DFT (r2SCAN) predicts that the (0001) surface of hexagonal perovskite Ru2CaBa3O9 (terminated by half a plane of Ca over 3 O, from the bulk band edges) has a valence band maximum below the vacuum level of 3.09 eV. hybrid DFT (HSE06) predicts that the (001) surface of Sn2S3 [P21/m] (ending in S over Sn, from the bulk band edges) has a valence band maximum below the vacuum level of 5.84 eV. In the lab, Sn2S3 (Pnma) shows an ionisation energy of 4.66 eV (single crystal, 300 K, XPS). DFT (r2SCAN) predicts that a neutral vacant oxygen site (Va(O)) in WMg2CuO6 [#14] (4e (0.2, 0.71, 0.39), O-rich environment) has a formation energy before relaxation of 5.18 eV and a variation of the total magnetic moment of 0.0 Bohr magnetons. DD-RSH-CAM gives a zinc-on-sulfur antisite defect (Zn(S)) in ordered Mg0.25Zn0.75S [#215] (remark: further charges may be stable) a (+4/+2) CTL above the VBM of 0.83 eV, a (+4/+2) CTL below the CBM of 3.54 eV, a (+2/+1) CTL above the VBM of 2.61 eV, a (+2/+1) CTL below the CBM of 1.75 eV, a (+1/0) CTL above the VBM of 2.64 eV and a donor ionization energy (+1/0) of 1.72 eV. RPA+ on r2SCAN's orbitals gives interstitial cobalt (Co(i)) diffusion in monoclinic hafnium oxide (q=0, unpaired electrons: 1) (remark: this method missed its lab check) a migration energy within the (1 0 0) plane of 2.21 eV. DFT (r2SCAN) gives the (001) surface of Ag2GdSi2 [#139] (terminated by half a plane of Ag over Si) a mean in-plane tensile surface stress of 0.1 N/m. hybrid DFT (HSE06) gives interstitial arsenic (As(i)) diffusion in wurtzite zinc oxide (q=+3) (remark: In r2SCAN a form with the displaced host atom further from the guest, or the host further rearranged, lies up to 0.4 eV below the lowest compact form) a migration barrier within the (0 0 1) plane of 1.05 eV. r2SCAN+rVV10 with HSE06 band edges predicts that I on Te's site in Cu3TaTe4 [P-43m] (remark: further charges may be stable) has a number of unpaired spins in charge state +1 of 0.00 and a number of unpaired spins in charge state 0 of 1. hybrid DFT (HSE06) predicts that substitutional fluorine on the oxygen site (F(O)) in columbite magnesium niobate (8d: 0.08, 0.12, 0.59) has a free-to-bound emission linewidth at room temperature (hole capture in charge state 0) of 0.72 eV. r2SCAN with HSE06 band edges predicts that Zn on Ge's site in stannite Cu2ZnGeS4 [I-42m] (in the growth that favours it most) (remark: further charges may be stable) has a defect formation enthalpy with the Fermi energy at midgap of 1.09 eV. r2SCAN with HSE06 band edges gives substitutional oxygen on the phosphorus site (O(P)) in SnZnAsP [#24] a (+1/−1) CTL above the VBM of 0.66 eV and a (+1/−1) CTL below the CBM of 0.47 eV. DFT (r2SCAN) gives the (111) surface of L12 Pb3Na (terminated by Pb3Na over Pb3Na) a mean in-plane tensile surface stress of 0.1 N/m. DFT (r2SCAN) gives the (10-12) surface of IrMgAsO6 [#163] (terminated by 2 O over O) an outward relaxation of surface O atoms relative to the slab center of -0.03 Å. r2SCAN+rVV10 predicts that Al2GaTe3 [#12] has a distance between nearest gallium atoms of 2.43 Å, a distance between nearest aluminum atoms of 2.54 Å and a nearest-neighbour Al–Te distance of 2.66 Å. DFT (r2SCAN) predicts that the (001) surface of YWC2 [Pnma] (ending in C over W) has a work function of 4.40 eV. hybrid DFT (HSE06) predicts that a random alloy of NbV0.25P0.75O5 [Pnma] has a calculated Eg^SOC of 3.82 eV, a calculated minimum direct band gap of 3.85 eV and a calculated bowing constant of the band gap of -1.03 eV.